r2SCAN+U predicts that cubic NiBi<sub>3</sub>Ba<sub>4</sub>O<sub>12</sub> (Im-3m, #229) has a mean Bader basin volume (Ba) of 23.1 Å³, a mean Bader basin volume (Bi) of 12.5 Å³, a mean Bader basin volume (Ni) of 9.4 Å³ and a mean Bader basin volume (O) of 13.8 Å³.
r2SCAN gives hexagonal Rh<sub>3</sub>Ni<sub>2</sub>Ca (P6/mmm, #191) a mean Bader basin volume (Ca) of 12.7 Å³, a mean Bader basin volume (Ni) of 12.7 Å³ and a mean Bader basin volume (Rh) of 18.2 Å³.
r2SCAN gives tetragonal GaTi<sub>4</sub>P (P4/mcc, #124) a mean Bader basin volume (Ti) of 13.4 Å³, a mean Bader basin volume (Ga) of 19.9 Å³ and a mean Bader basin volume (P) of 18.9 Å³.
r2SCAN predicts that orthorhombic Sc<sub>3</sub>Sb<sub>2</sub>Se (Immm, #71) has a mean Bader basin volume (Sc) of 12.1 Å³, a mean Bader basin volume (Sb) of 37.5 Å³ and a mean Bader basin volume (Se) of 31.5 Å³.
r2SCAN+U gives monoclinic Fe<sub>3</sub>B<sub>7</sub>O<sub>14</sub> (Cc, #9) a mean Bader basin volume (Fe) of 10.8 Å³, a mean Bader basin volume (B) of 1.2 Å³ and a mean Bader basin volume (O) of 12.7 Å³.
r2SCAN+rVV10 predicts that monoclinic Pu<sub>2</sub>ScLi<sub>3</sub>Te<sub>6</sub> (C2/m, #12) has a mean Bader basin volume (Li) of 4.3 Å³, a mean Bader basin volume (Sc) of 12.1 Å³, a mean Bader basin volume (Pu) of 22.8 Å³ and a mean Bader basin volume (Te) of 45.0 Å³.
r2SCAN gives cubic AgPtCa<sub>2</sub> (Fm-3m, #225) a mean Bader basin volume (Ca) of 13.6 Å³, a mean Bader basin volume (Pt) of 34.8 Å³ and a mean Bader basin volume (Ag) of 28.1 Å³.
r2SCAN+rVV10 predicts that Y3SbTe2 (Immm) has a mean Bader basin volume (Y) of 17.1 Å³, a mean Bader basin volume (Sb) of 41.8 Å³ and a mean Bader basin volume (Te) of 40.9 Å³.
r2SCAN gives monoclinic AlMn<sub>8</sub>Hf<sub>3</sub> (Cm, #8) a mean Bader basin volume (Hf) of 15.5 Å³, a mean Bader basin volume (Mn) of 15.4 Å³ and a mean Bader basin volume (Al) of 14.9 Å³.
r2SCAN+rVV10 predicts that In4GaBi3 (C2/m) has a mean Bader basin volume (In) of 26.5 Å³, a mean Bader basin volume (Ga) of 21.6 Å³ and a mean Bader basin volume (Bi) of 32.1 Å³.
r2SCAN gives orthorhombic Rh<sub>5</sub>TiSc<sub>6</sub> (Cmmm, #65) a mean Bader basin volume (Sc) of 10.6 Å³, a mean Bader basin volume (Ti) of 15.6 Å³ and a mean Bader basin volume (Rh) of 25.2 Å³.
r2SCAN predicts that Ti2MoIn (P4/mmm) has a mean Bader basin volume (Ti) of 11.6 Å³, a mean Bader basin volume (Mo) of 22.1 Å³ and a mean Bader basin volume (In) of 24.3 Å³.